Computed values

At the PET-OMat-S (machine-learned potential) level, trigonal Al2AsP (P3m1) shows a modulus of rigidity (Hill average) of 43.30 GPa, an aggregate Young's modulus Y (VRH) of 108.9 GPa, a c11 of 138.5 GPa, a c12 of 51.04 GPa, a c13 of 34.74 GPa and a c33 of 154.3 GPa.

At the PBE level, Hf3WO8 (Cmmm) (-0.5% biaxial strain in the (001) plane) (remark: doubtful) shows a density of states N(E) averaged over approximately EF ± 0.4 eV of 0.525 states/eV per atom.

According to r2SCAN+rVV10, GaBP2 (P-3m1) has a ΔHf of 0.25 eV per atom.

At the PBEsol level, Sr3Hf2ZrO9 (P4/mmm) shows a computed energy band gap of 3.45 eV.

At the PET-OMat-S (machine-learned potential) level, tetragonal In4PAs3 (P-4m2) shows a mean atomic volume of 28.8 Å³ per atom.

According to PET-OMAD-S (machine-learned potential), LaScBiAlO6 (R3) (-2.4% uniaxial strain along [1-100]) has an E_strained − E_unstrained of 3.181 meV/atom and a uniaxial stress (tension positive) of -3.464 GPa.

According to WC, antiperovskite Co3SnC (spin polarisation off) (remark: doubtful: it includes the strain energy of another functional's geometry) has an energy difference ΔE relative to the calculation started from ferromagnetic (FM) order of 10.46 meV per Co atom.

According to PBE, tetragonal Hf3GeO8 (P-4m2) (lattice fixed to that of Hf3ZrO8) has a mean nearest-neighbour distance of 2.031 Å and an average nearest-neighbor distance at the 4-coordinate Ge site of 2.006 Å.

At the PBEsol level, rhombohedral InGaAl2Se6 (R3) (+2.4% biaxial strain parallel to (0001)) shows an E_strained − E_unstrained of 10.91 meV/atom and an average in-plane stress (σxx + σyy)/2 (tensile > 0) of 3.264 GPa.

According to PBE+D3(BJ), tetragonal CdSnO2 (P4/nmm) (external pressure of 1 GPa) has a me* of 0.61 mₑ.

At the PBEsol level, cubic zinc sulfate (ZnSO4) (F-43m) (external pressure of 3 GPa) (remark: without LO-TO splitting) shows a highest-frequency Γ mode without LO–TO splitting of 1174 cm-1.

According to PBE, tetragonal Zr2CN (P4/mmm) (ε_[001] = +3%, uniaxial) has a density of states N(E) averaged over approximately EF ± 0.2 eV of 0.258 states/eV per atom, a Fermi velocity averaged over the Fermi surface of 7.930 10⁵ m/s, an E_strained − E_unstrained of 14.46 meV/atom and a uniaxial stress (tension positive) of 11.82 GPa.

At the PBE level, orthorhombic AuAsSn2O6 (Pmm2) (remark: doubtful: the gap is so narrow that the bands may be inverted) shows a me* of 0.56 mₑ.

At the PET-OMat-S+D3(BJ) (machine-learned potential) level, trigonal ScInN2 (P3m1) (+1.5% biaxial strain parallel to (0001)) shows an E_strained − E_unstrained of 3.849 meV/atom and an average in-plane stress (σxx + σyy)/2 (tensile > 0) of 2.608 GPa.

Measurements on Rh (Fm-3m) find a density of 12.44 g/cm³ (at STP). According to PBEsol, hexagonal close-packed rhodium has a density of 12.62 g/cm3, a mean nearest-neighbour distance of 2.663 Å, an a of 2.688 Å, a lattice constant c of 4.329 Å and an average nearest-neighbor distance at the 12-coordinate Rh site of 2.676 Å.

At the PBEsol level, monoclinic Pd3NiGe2Si2 (Pm) (+2% biaxial strain parallel to (001)) shows a mean atomic volume of 14.8 Å³ per atom.